DFT results

Crystal & Space group & System & Method & Remark & Result \\
\hline
Co4InNi & P-6m2 & - & HSE & doubtful & volume per atom 14.1 Å3/atom \\
Zn$_4$HgS$_2$Te$_3$ & Cm, no. 8 & -2.25% biaxial strain in (001), no Poisson relaxation & GGA-PBEsol & - & effective mass of electrons 0.09 m_0 \\